Computed values

When Si0.1875Ge0.8125/Si0.90625Sn0.09375 on Si0.5Ge0.5(001) is calculated with HSE06 with spin–orbit coupling, the conduction band discontinuity ΔEc (positive if higher in the second layer) is -0.424 eV, the valence band discontinuity ΔEv (positive if higher in the first layer) is 0.451 eV, the calculated Eg(first layer) is 0.812 eV and the calculated Eg(second layer) is 0.839 eV.
When a Ca (111)/W2C (101) stack is calculated with r²SCAN+rVV10, the ideal work of separation (W_sep) is 2.62 J m⁻², the shortest distance across the interface is 2.45 Å and the contact potential across the interface is -1.25 eV.
We ran r²SCAN on a film of MgPt on a-ZrO2 (remark: a learned potential made the glass) and found that its work function of the metal surface exposed by separating the interface is 3.54 eV and its unrelaxed interfacial separation energy per unit area is 2.13 J m⁻².
We ran r²SCAN+rVV10 with HSE06 band edges on a film of Hf5Te4 (100) on cubic C (110) (remark: this method failed a lab check: a barrier's change between two metals on one substrate) and found that its φBn is 4.20 eV and its φBp is 1.10 eV.
When a hexagonal La (0001)/ZnF2 (100) stack is calculated with r²SCAN+rVV10, the shortest distance across the interface is 2.34 Å and the interfacial dipole shift is -0.972 eV.
We ran r²SCAN on Ti4Ga2N (#123) and found that its modulus of rigidity is 84 GPa and its Young's modulus E is 212 GPa.
When a film of TaAs2 (20-1) on K2Te (110) is calculated with r²SCAN+rVV10 with HSE06 band edges (remark: this method failed a lab check: a barrier's change between two metals on one substrate), the φBn is 1.07 eV and the φBp is 1.72 eV.
When Sb(0001) on SnO2(110) (rutile structure) is calculated with r²SCAN+rVV10, the interface distance d_int is 2.05 Å.
When Cmcm ZrGe2(010) on Fm-3m LiBr(100) is calculated with r²SCAN+rVV10 with HSE06 band edges (remark: this method failed a lab check: a barrier's change between two metals on one substrate), the φBn is 2.24 eV and the φBp is 3.89 eV.
We ran r²SCAN with HSE06 band edges on NiSi2 deposited on Si (111) and found that its φBn is 0.608 eV and its φBp is 0.511 eV. Experimentally, NiSi2 on Si has a Schottky barrier for electrons of 0.66 eV (single crystal, film, (111) face, n-type, epitaxial mixed A+B orientation, I-V) and a Schottky barrier for holes of 0.47 eV (single crystal, film, (111) face, p-type, epitaxial type A, 7-fold interface).
We ran HSE06 on GaAl5O9 (#147) and found that its calculated Eg^dir is 7.13 eV.
When a film of Pd7Se4 (100) on cubic ZnS (100) is calculated with r²SCAN+rVV10 with HSE06 band edges (remark: this method failed a lab check: a barrier's change between two metals on one substrate), the φBn is 2.01 eV and the φBp is 1.40 eV.
We ran r²SCAN+rVV10 on an AlF3 (0001)/ZnPtF6 (01-12) stack and found that its ideal work of separation (W_sep) is 0.882 J m⁻², its shortest distance across the interface is 1.81 Å and its interfacial dipole shift is 1.99 eV.
We ran r²SCAN on Re20Zn3Al7 (#123) and found that its V/N is 14.2 Å3/atom.
When Ta6CoB2 (#189) is calculated with r²SCAN, the ρ_calc is 14.90 g/cm³, the decomposition energy ΔEd (compound minus competing phases) is 238 meV/atom, the cohesive energy per atom is 7.44 eV per atom and the DOS at EF is 0.40 per eV per atom.
We ran r²SCAN+rVV10 on a NiSi (001)/NbSb2 (10-1) stack and found that its ideal work of separation (W_sep) is 1.63 J m⁻², its shortest distance across the interface is 2.40 Å and its contact potential across the interface is -0.315 eV.